First-principles data

With HSE, we obtain for Hg2SeTe in P-4m2 a computed band gap of 0.00 eV.
Calculations on Hf2AlC MAX phase in P63/mmc with r²SCAN yield an electronic DOS in a window of about ±0.2 eV centered on the Fermi energy of 0.282 states/eV per atom.
With GGA-PBE, we obtain for CoRuGeSi in P4mm a D_calc of 8.246 g/cm^3, a mean nearest-neighbour (NN) spacing of 2.388 Å, a unit cell dimension a of 3.152 Å, a unit cell dimension c of 5.285 Å and an average of the 10 shortest interatomic distances from the Ru site of 2.675 Å.
Calculations on HfTiO4 in I-4m2 (at 10 GPa) with vdW-DF-cx yield a lowest Γ-point phonon frequency excluding acoustic modes (imaginary reported as negative) of 21.86 1/cm.